DFT results

WNiMg2O6 (#146); r²SCAN+U+rVV10, with HSE06's ε∞; ε(0): 16.0
Cu3TmS3 (#148); hybrid DFT (HSE06); ε(0): 13.9
TlPbBr3 (Cmcm); HSEsol; ε(0): 22.3
Ga2BaSiS6 (#1); r²SCANh; ε(0): 11.9
Al2HgS4 (#82); DFT (r2SCAN); ε(0): 9.9
CrY2O6 (#121); DFT (r2SCAN); ε(0): 12.5
ZrMnO3 (#161); r²SCAN+U, with HSE06's ε∞; ε(0): 23.3
Al4CdAs4S (#160); DFT (r2SCAN); ε(0): 10.1
Mg2BaSe3 (#71); r²SCAN+rVV10; ε(0): 14.9
Ag2BeSiS4 (I-4); r²SCAN+rVV10; ε(0): 8.3
Nb2CaO4 (#57); PBE0; ε(0): 11.7
melilite-type V2CoK2O7; r²SCAN+U, with HSE06's ε∞; ε(0): 6.5